DFT results

extra hydrogen atom in an interstitial position near the (001) Si/SiO2 boundary (atomistic model 2), site in a-SiO2 at 5.3 Å from interface no. 1, bound to 1 O in the +1 state and to 1 Si in the -1 state / HSE06 (remark: one site in one model; shallow levels aren't counted; its depth differs with its charge) / preferred charge state for a Fermi level at the Si valence-band edge 1 e / equilibrium charge state at EF = EC in Si -1 e
O vacancy near the interface of HfO2/SiO2 on the Si(110) substrate, interface 2: first SiO2/HfO2 interface, depth in amorphous HfO2: 0.9 Å, nearest neighbors of site: 3 Hf / HISS (remark: one site in one model; shallow levels aren't counted; a lower structure may be missing) / preferred charge state for a Fermi level at the Si valence-band edge 2 e / equilibrium charge state at EF = EC in Si 0.00 e